Simulation summary

Q: What does r2SCAN ΔSCF on r2SCAN+rVV10 geometries give for a C atom (in C8H13HfO; bonded to H, 2 C and Hf; one of 4 alike) of the adsorbed product of the step O-H* + Hf(MeCp)2Me(OMe) → O-Hf(MeCp)Me(OMe)* + MeCpH on α-cristobalite SiO2(101) with 4.9 single silanols per nm² (coverage 0.61 per nm²) (remark: not checked against measurements; the product may have lower forms)?
A: The core-level C 1s binding-energy shift (relative to C bonded to H, 2 C and Hf in gaseous Hf(MeCp)2Me(OMe), 1.42, 1.42 and 2.50 Å from its heavy neighbours) is 0.29 eV, the initial-state part of the C 1s shift (relative to C bonded to H, 2 C and Hf in gaseous Hf(MeCp)2Me(OMe), 1.42, 1.42 and 2.50 Å from its heavy neighbours) is 0.72 eV and the final-state (screening) part of the C 1s shift (relative to C bonded to H, 2 C and Hf in gaseous Hf(MeCp)2Me(OMe), 1.42, 1.42 and 2.50 Å from its heavy neighbours) is -0.43 eV.